PBEsol predicts that beta-LiAl (Fd-3m) (at 5 GPa) has a D(E) averaged from about 0.2 eV below to about 0.2 eV above E_F of 0.168 states/eV per atom, an average v_F of 5.370 10⁵ m/s, a polarization-averaged intraband plasma energy of 2.944 eV and a bulk resistivity × MFP, directional mean of 31.59 10⁻¹⁶ Ω m².